DFT results

At the hybrid DFT (HSE06) level, the (0 1 0) facet of K2AuAgO4 (Amm2) (t_film = 10.7 Å) shows an average distance from each atom to its closest neighbor of 2.144 Å, a z_max − z_min of the slab's atomic positions of 8.580 Å and a minimum nearest-neighbour distance of 1.976 Å. At the DFT (r2SCAN) level, the (1 0 0) facet of SrMgSi (Pnma) (t_film = 15.5 Å) shows an average distance from each atom to its closest neighbor of 2.876 Å, a z_max − z_min of the slab's atomic positions of 14.61 Å and a minimum nearest-neighbour distance of 2.574 Å. According to DFT (r2SCAN), the (1 0 0) facet of TaIr (Pmma) (t_film = 6.9 Å) has an average distance from each atom to its closest neighbor of 2.701 Å, a z_max − z_min of the slab's atomic positions of 4.639 Å and a minimum nearest-neighbour distance of 2.654 Å. According to hybrid DFT (HSE06), the (11-20) facet of Cs2K2HgSb2 (R-3m) (t_film = 12.2 Å) has an average distance from each atom to its closest neighbor of 3.240 Å, a z_max − z_min of the slab's atomic positions of 9.869 Å and a minimum nearest-neighbour distance of 2.667 Å. According to hybrid DFT (HSE06), the (1 0 0) facet of CsAuSe3 (C2/c) (t_film = 9.1 Å) has an average distance from each atom to its closest neighbor of 2.643 Å, a z_max − z_min of the slab's atomic positions of 7.513 Å and a minimum nearest-neighbour distance of 2.357 Å. At the rVV10 level, a sheet of In2SiS3 (P-1) (1 layer) shows an average distance from each atom to its closest neighbor of 2.397 Å, a thickness d from the bottommost to the topmost atom of 4.235 Å, a lattice parameter along the a axis of 6.437 Å and a unit-cell edge length b of 8.304 Å. According to DFT (PBEsol), the (0 1 0) facet of MnFe2Ni3 (Amm2) (t_film = 3.4 Å) has an average distance from each atom to its closest neighbor of 2.384 Å, a z_max − z_min of the slab's atomic positions of 2.675 Å and a minimum nearest-neighbour distance of 2.342 Å. At the hybrid DFT (HSE06) level, the (1 1 0) facet of Al2NP (Pmc21) (t_film = 12.0 Å) shows an average distance from each atom to its closest neighbor of 1.973 Å, a z_max − z_min of the slab's atomic positions of 10.87 Å and a minimum nearest-neighbour distance of 1.764 Å. According to DFT (r2SCAN), the (1 1 0) facet of LaCoPdSb2 (P4/nmm) (t_film = 6.8 Å) has an average distance from each atom to its closest neighbor of 2.649 Å, a z_max − z_min of the slab's atomic positions of 4.995 Å and a minimum nearest-neighbour distance of 2.424 Å. At the DFT (r2SCAN) level, the (111) surface of Ti3In (Pm-3m) (11.9 Å film) shows an average distance from each atom to its closest neighbor of 2.861 Å, a z_max − z_min of the slab's atomic positions of 9.965 Å and a minimum nearest-neighbour distance of 2.821 Å. At the DFT (PBEsol) level, a (110) surface slab of ordered Ta2W0.5Mo0.5 (≈9 Å thick, W → Fe substitution at the outermost W sites) shows an average distance from each atom to its closest neighbor of 2.614 Å, a thickness d from the bottommost to the topmost atom of 6.649 Å and a distance from a substituted site to the nearest host atom in the film of 2.495 Å. At the r²SCAN+D3(BJ) level, a sheet of 4H-PbI2 (P63mc) (1 layer) shows an average distance from each atom to its closest neighbor of 3.246 Å, a thickness d from the bottommost to the topmost atom of 3.765 Å and a lattice parameter along the a axis of 4.581 Å. According to DFT (r2SCAN), the (0 1 0) facet of Ag2CuAl2 (Imm2) (t_film = 7.5 Å) has an average distance from each atom to its closest neighbor of 2.601 Å, a z_max − z_min of the slab's atomic positions of 5.913 Å and a minimum nearest-neighbour distance of 2.508 Å. According to hybrid DFT (HSE06), the (0 1 0) facet of CdSiN2 (Pna21) (t_film = 13.3 Å) has an average distance from each atom to its closest neighbor of 1.841 Å, a z_max − z_min of the slab's atomic positions of 12.35 Å and a minimum nearest-neighbour distance of 1.648 Å. At the DFT (r2SCAN) level, the (1 0 1) facet of PtAuSn4 (P4/mmm) (t_film = 11.4 Å) shows an average distance from each atom to its closest neighbor of 2.792 Å, a z_max − z_min of the slab's atomic positions of 9.634 Å and a minimum nearest-neighbour distance of 2.703 Å. According to DFT (r2SCAN), the (0 1 0) facet of ordered Sc0.5In0.5N (Pmma) (t_film = 8.1 Å) has an average distance from each atom to its closest neighbor of 2.159 Å, a z_max − z_min of the slab's atomic positions of 6.455 Å and a minimum nearest-neighbour distance of 2.075 Å.